Calculated properties

| Crystal | Case | Functional | Remark | Most stable defect charge state with the Fermi energy at the valence-band maximum of InP [e] | Stable charge state at the CBM of InP [e] |
|---|---|---|---|---|---|
| P vacancy near the Al2O3/InP(001) (In-terminated) interface | 7.9 Å into the InP from interface 2, the lower cation-terminated (001) face of InP against Al2O3, at a site bonded to 4 In | HSE06 | one site in one model; shallow levels aren't counted | 3 | -1 |